formula, space group, system, method, result
(1 0 0) tetragonal TiNi₃Al₄ surface, I4/mmm, 7.7 Å film, r2SCAN, surface energy per unit area 1.85 J m-2
(1 0 0) tetragonal ordered HgSe₀.₂Te₀.₈ surface, I4̄, 15.3 Å film, PBEsol, calculated electronic band gap 0.49 eV
monoclinic RhClI₂, C2/m, "two-dimensional structure, 1 layer", r2SCAN+D3(BJ), valence band maximum below the vacuum level 6.01 eV
(112̄0) hexagonal SrGa₅ surface, P6/mmm, 9.1 Å film, PET-OMat-S (machine-learned potential), surface energy per unit area 0.48 J m-2
orthorhombic Nb₂IrPdSi₂, Pmc2₁, "Ge substituting for Si (site 1 of 2), 1 in 8", HSE06, substitutional energy 0.81 eV
trigonal FeCoAl, P3m1, "neutral Fe vacancy (8-fold site), 36-atom cell", PBEsol, density of electronic states g(E) within roughly 0.4 eV on either side of the Fermi level 0.788 states/eV per atom; spin polarisation in the vicinity of the Fermi level -12.93 %; largest atomic spin magnetic moment 2.567 μ_B
monoclinic Cr₃Rh₄, C2/m, -, PBEsol+DMFT, max. long-lived d moment (PM state) 0.692 μ_B; largest unscreened (instantaneous) d-shell local moment 2.216 μ_B
cubic Cu₃AsS₄, P4̄3m, "Te substituting for S, 1 in 16", r2SCAN, cell length a 5.304 Å; average bond length at the dopant site (4 nearest neighbors) 2.541 Å; ΔV_atom/V_atom 2.702 %